Calculated properties

r2SCAN+rVV10 gives bismuth tribromide (BiBr3) (C2/m) an electron mass (along b) of 0.51 m_e, an electron mass (at 6° from a) of 0.53 m_e and an electron mass (at 6° from the normal to the ab plane) of 3.5 m_e.
r2SCAN+rVV10 gives BiCaCs (P4/nmm) an electron mass (in the ab plane) of 0.19 m_e and an electron mass (along c) of 0.22 m_e.
r2SCAN+rVV10 predicts that Sb4SiTe7 (P-3m1) has an electron mass (in the ab plane) of 0.19 m_e and an electron mass (along c) of 0.81 m_e.
DFT (r2SCAN) gives NbAgNa2S4 (I-42m) an electron mass (in the ab plane) of 2.1 m_e and an electron mass (along c) of 1.4 m_e.
r2SCAN+rVV10 gives NbSeS (R3m) an electron mass (in the ab plane) of 2.4 m_e and an electron mass (along c) of 40 m_e.
DFT (r2SCAN) gives Ga2Se2S (Cc) an electron mass (at 4° from the normal to the ab plane) of 0.17 m_e, an electron mass (along b) of 0.25 m_e and an electron mass (at 4° from a) of 0.28 m_e.
r2SCAN+rVV10 predicts that UTl2KSe4 (P2/m) has an electron mass (along b) of 3.1 m_e, an electron mass (at 3° from the normal to the ab plane) of 27 m_e and an electron mass (at 3° from a) of 41 m_e.
r2SCAN+rVV10 predicts that C12H16N2O4Se (C2) has an electron mass (along b) of 1.5 m_e, an electron mass (at 2° from c) of 1.9 m_e and an electron mass (at 2° from the normal to the bc plane) of 10 m_e.
r2SCAN+U predicts that beta-BFO (Pnma) has an electron mass (along a) of 2.0 m_e, an electron mass (along b) of 2.2 m_e and an electron mass (along c) of 2.3 m_e.
r2SCAN+rVV10 gives IrSeI (C2/m) an electron mass (at 5° from c) of 0.26 m_e, an electron mass (along b) of 0.64 m_e and an electron mass (at 5° from the normal to the bc plane) of 1.0 m_e.
r2SCAN+rVV10 gives Re2Hg5O10 (P21/c) an electron mass (along b) of 0.25 m_e, an electron mass (at 20° from the normal to the bc plane) of 0.39 m_e and an electron mass (at 20° from c) of 1.0 m_e.
r2SCAN+U+rVV10 predicts that MnPmCsBr6 (P312) has an electron mass (in the ab plane) of 0.99 m_e and an electron mass (along c) of 3.5 m_e.
DFT (r2SCAN) gives CrLiRbO4 (P31c) an electron mass (in the ab plane) of 48 m_e and an electron mass (along c) of 4.5 m_e.
DFT (r2SCAN) gives orthopyroxene magnesium metagermanate an electron mass (along a) of 0.38 m_e, an electron mass (along b) of 0.41 m_e and an electron mass (along c) of 0.43 m_e.
r2SCAN+rVV10 gives Tl2TeOF4 (Cmcm) an electron mass (along c) of 0.33 m_e, an electron mass (along a) of 0.60 m_e and an electron mass (along b) of 1.8 m_e.
r2SCAN+rVV10 predicts that dicesium cadmium tetrabromide (Cs2CdBr4) (P21/c) has an electron mass (along b) of 0.43 m_e, an electron mass (at 2° from the normal to the bc plane) of 0.46 m_e and an electron mass (at 2° from c) of 0.47 m_e.
r2SCAN+rVV10 gives AlCeTlS4 (P21/m) an electron mass (along a) of 17 m_e and an electron mass (along b) of 34 m_e.
DFT (r2SCAN) gives RaLa2ZnO5 (I4/mcm) an electron mass (in the ab plane) of 0.73 m_e and an electron mass (along c) of 3.0 m_e.
r2SCAN+rVV10 gives fluoranil (C6O2F4) (P21/c) an electron mass (along b) of 0.89 m_e and an electron mass (at 12° from c) of 30 m_e.
DFT (r2SCAN) gives KGa(PO4)F (Pna21) an electron mass (along c) of 0.48 m_e, an electron mass (along a) of 0.49 m_e and an electron mass (along b) of 0.52 m_e.
DFT (r2SCAN) gives zinc fluorosilicate (ZnSiF6) (R-3) an electron mass (in the ab plane) of 0.60 m_e and an electron mass (along c) of 0.55 m_e.
DFT (r2SCAN) gives Ca2LuSbO6 (R-3) an electron mass (in the ab plane) of 0.45 m_e and an electron mass (along c) of 0.40 m_e.
DFT (r2SCAN) gives YB12H12 (C2/c) an electron mass (along b) of 0.66 m_e and an electron mass (along a) of 2.2 m_e.
r2SCAN+rVV10 predicts that C13H13NO2 (P21) has an electron mass (along b) of 0.91 m_e, an electron mass (at 21° from a) of 4.5 m_e and an electron mass (at 4° from [101]) of 12 m_e.